Simulation summary

In-Zn-O in the amorphous phase (In:Zn at. ratio 1:1), O atom (bonded to 1 In and 3 Zn at 1.93 to 2.15 Å), quenched, defect-free, sample ID 6 by DFT (r2SCAN) (remark: such values missed their lab check; a learned potential made the glass) => ¹⁷O quadrupolar coupling constant C_Q 1.61 MHz, ηQ 0.80